Computed values

Task: estimate the r²SCAN result for La2Cu2Ga (space group No. 71).
Answer: first-neighbor distance r(Cu–Ga) 2.59 Å and first-neighbor distance r(La–Cu) 3.12 Å

Q: What does r2SCAN+rVV10 give for Tl6SeS2 (space group C2/m)?
A: The first-neighbor distance r(Tl–S) is 2.89 Å and the first-neighbor distance r(Tl–Se) is 2.99 Å.

Task: estimate the r²SCAN result for LaRhAl (space group Pnma).
Answer: first-neighbor distance r(Rh–Al) 2.62 Å and first-neighbor distance r(La–Rh) 2.73 Å

Q: What does r²SCAN give for Mg8Pd (space group No. 139)?
A: The first-neighbor distance r(Mg–Pd) is 2.82 Å and the smallest magnesium–magnesium separation d_min is 2.99 Å.

Task: estimate the r²SCAN result for MgNiRhZn (space group No. 216).
Answer: first-neighbor distance r(Mg–Ni) 2.58 Å, first-neighbor distance r(Mg–Rh) 2.58 Å and first-neighbor distance r(Ni–Zn) 2.58 Å

Task: estimate the r2SCAN+rVV10 result for C13H17ClN4O4 (space group No. 4).
Answer: first-neighbor distance r(H–O) 0.97 Å, first-neighbor distance r(C–H) 1.08 Å, first-neighbor distance r(C–O) 1.22 Å, first-neighbor distance r(C–N) 1.33 Å, smallest nitrogen–nitrogen separation d_min 1.36 Å and smallest carbon–carbon separation d_min 1.37 Å

Q: What does r²SCAN give for SiO2 (silicon dioxide) (space group No. 15)?
A: The first-neighbor distance r(Si–O) is 1.60 Å.

Task: estimate the r2SCAN+U result for Ba3FeO5 (space group No. 69).
Answer: first-neighbor distance r(Fe–O) 1.78 Å and first-neighbor distance r(Ba–O) 2.64 Å